According to r2SCAN+U, langbeinite-type Tl2Ni2S3O12 (temperature: 300) has a Γ_4ph/Γ_total of heat-carrying phonons at 300 K (r2SCAN+U, BTE) of 22.0 % and a phonon mean free path at 50% cumulative lattice thermal conductivity at 300 K (BTE, r2SCAN+U) of 31.8 nm.
At the r2SCAN+U level, NiMnO2 (space group R-3m) (temperature: 300) shows a Γ_4ph/Γ_total of heat-carrying phonons at 300 K (r2SCAN+U, BTE) of 8.2 % and a phonon mean free path at 50% cumulative lattice thermal conductivity at 300 K (BTE, r2SCAN+U) of 54.9 nm.
At the r2SCAN+U level, PtCuO2 (space group Pmna) (temperature: 300) shows a Γ_4ph/Γ_total of heat-carrying phonons at 300 K (r2SCAN+U, BTE) of 14.0 %, a phonon mean free path at 50% cumulative lattice thermal conductivity at 300 K (BTE, r2SCAN+U) of 198.0 nm and a r2SCAN+U isotope effect P = κ_pure/κ_nat − 1 on the lattice thermal conductivity at 300 K of 2.3 %.
At the r2SCAN+U level, Cu2Ba2O5 (space group Pna21) shows a Γ_4ph/Γ_total of heat-carrying phonons at 300 K (r2SCAN+U, BTE) of 6.7 %.